First-principles data

cobalt aluminide (Pm-3m), cleavage along the (211) plane, separated between two adjacent mixed Co–Al layers, originally 1.15 Å apart
functional: PBEsol on rescaled r²SCAN geometries
remark: not checked against measurements
relaxed W_sep (1×1 cell, total for the two surfaces): 5.65 J/m²

copper (Fm-3m), decohesion at a (111) layer of ruthenium atoms substituting for copper, 9.04 Ru atoms/nm² (1 per 2 primitive surface cells), charge-neutral supercell, cleaved between atomic layers 2.06 Å apart
functional: r²SCAN
remark: not checked against measurements
relaxed work of separation W_sep (both surfaces combined): 3.47 J/m²